First-principles data

Task: estimate the PBEsol result for wurtzite GaN with Sc on 8.33% of the cation sites ((0001) film at +1% biaxial strain, one quasi-random Ga44Sc4N48 cell, uniform polarization reversal through the layered hexagonal structure) (remark: the same calculation in r2SCAN+rVV10 missed its lab check; real films switch at far lower fields).
Answer: forward intrinsic coercive field (maximum-slope estimate from the switching path) 35.0 MV/cm and Ec (intrinsic, max. path slope, backward) 35.1 MV/cm

Q: What does PBEsol give for polar orthorhombic (Pca21) Hf0.5Zr0.5O2 with Mg on 3.12% of the cation sites and compensating vacancies on 1.56% of the O sites ((111) epitaxial film, biaxial strain of -1%, alloy modelled by one Zr16Hf15MgO63 SQS, spatially uniform switching where the spacer layers turn polar and the polar layers turn into spacers) (remark: the same calculation in r2SCAN+rVV10 missed its lab check; real films switch at far lower fields)?
A: The forward intrinsic coercive field (maximum-slope estimate from the switching path) is 10.8 MV/cm and the Ec (intrinsic, max. path slope, backward) is 8.6 MV/cm.

Q: What does r2SCAN give for polar orthorhombic (Pca21) HfO2 with Ca on 3.12% of the cation sites and compensating vacancies on 1.56% of the O sites ((001) epitaxial film, biaxial strain of 0%, alloy modelled by one Hf31CaO63 SQS, spatially uniform switching where the spacer layers turn polar and the polar layers turn into spacers) (remark: the same calculation in r2SCAN+rVV10 missed its lab check; real films switch at far lower fields)?
A: The forward intrinsic coercive field (maximum-slope estimate from the switching path) is 27.3 MV/cm and the Ec (intrinsic, max. path slope, backward) is 18.9 MV/cm.

Q: What does r2SCAN give for polar o-Hf0.5Zr0.5O2 with 3.12% of the cations replaced by Ge (zero stress, single Zr16Hf15GeO64 SQS, homogeneous polarization switching via the tetragonal phase) (remark: the same calculation in r2SCAN+rVV10 missed its lab check; real films switch at far lower fields)?
A: The forward intrinsic coercive field (maximum-slope estimate from the switching path) is 11.0 MV/cm and the Ec (intrinsic, max. path slope, backward) is 10.1 MV/cm.

Q: What does r2SCAN+rVV10 give for polar orthorhombic (Pca21) HfO2 with Ba on 9.38% of the cation sites and compensating vacancies on 4.69% of the O sites (stress-free, single Hf29Ba3O61 special quasirandom structure, collective polarization reversal through the Pbcm intermediate with oxygen crossing the cation planes) (remark: this method missed its lab check; a more distorted form of the stress-free polar phase is lower; includes an atom's hop to another site; real films switch at far lower fields)?
A: The forward intrinsic coercive field (maximum-slope estimate from the switching path) is 18.7 MV/cm and the Ec (intrinsic, max. path slope, backward) is 17.9 MV/cm.

Task: estimate the PBEsol result for Pca2_1 HfO2:Al with 6.25% Al on the cation sublattice and 1.56% compensating plus 1.56% uncompensated V_O on the O sublattice (zero stress, single Hf30Al2O62 SQS, homogeneous polarization switching via the tetragonal phase) (remark: the same calculation in r2SCAN+rVV10 missed its lab check; the tetragonal structure is distorted; real films switch at far lower fields).
Answer: forward intrinsic coercive field (maximum-slope estimate from the switching path) 15.3 MV/cm and Ec (intrinsic, max. path slope, backward) 8.1 MV/cm

Task: estimate the r2SCAN+rVV10 result for w-GaN:B with B at 4.17% of cation sites ((0001)-oriented film at +2% epitaxial strain, biaxial, one Ga46B2N48 special quasirandom structure, uniform switching through the hexagonal layered (h-BN-type) phase) (remark: this method missed its lab check; real films switch at far lower fields).
Answer: forward intrinsic coercive field (maximum-slope estimate from the switching path) 38.1 MV/cm and Ec (intrinsic, max. path slope, backward) 38.1 MV/cm

Q: What does r2SCAN+rVV10 give for polar orthorhombic (Pca21) ZrO2 with Al on 6.25% of the cation sites and compensating vacancies on 1.56% of the O sites (film orientation (111), biaxial strain +1%, one Zr30Al2O63 SQS, switching path: uniform, via Pbcm, oxygen through the cation planes) (remark: this method missed its lab check; real films switch at far lower fields)?
A: The forward intrinsic coercive field (maximum-slope estimate from the switching path) is 16.2 MV/cm and the Ec (intrinsic, max. path slope, backward) is 13.5 MV/cm.